Calculated properties

According to harmonic transition-state theory on r2SCAN+rVV10//rev-vdW-DF2, the reaction RuCp2* → Ru(cyclo[CCHCHCHCH])(Cp)* + H* on Ru(0001) precovered with 7.5 H per nm² (in-plane cell area 1.59 nm²) (remark: the same calculation in rev-vdW-DF2 missed its lab check on clean surfaces' barriers; may be too fast, as any rise to the separated fragments isn't counted) has a log₁₀ of the forward rate constant kf (s⁻¹) at 200 °C of 11.6, a log₁₀ of the forward rate constant kf (s⁻¹) at 300 °C of 11.8 and a log₁₀ of the forward rate constant kf (s⁻¹) at 400 °C of 11.9.
At the harmonic transition-state theory on RPBE//rev-vdW-DF2 level, *MoCl5 → *MoCl4 + *Cl on Mo(110) predosed with chlorine to 8.0 atoms nm⁻² (in-plane cell area 1.12 nm²) (remark: the layer rearranges into a higher form than its reference, and a lower one may exist; an adsorbed state may be short-lived; the barrier may be too high, as the path starts above the reactants' lowest state; the barrier may be too low, as DFT didn't follow the whole path; the reactant is unbound in this method, so this means little) shows a log₁₀ of the forward rate constant kf (s⁻¹) at 200 °C of -5.7, a log₁₀ of the forward rate constant kf (s⁻¹) at 300 °C of -2.9 and a log₁₀ of the forward rate constant kf (s⁻¹) at 400 °C of -0.9.